Computed values

Cu3Ta [Fm-3m] was studied in PET-OMAD-S (machine-learned potential), where its lowest zone-centre optic mode frequency (negative when imaginary) equals 153.2 cm⁻¹.
MnRbCsF5 [Pmmm] was studied in SevenNet-l3i5 (machine-learned potential), where its lowest zone-centre optic mode frequency (negative when imaginary) equals 43.89 cm⁻¹.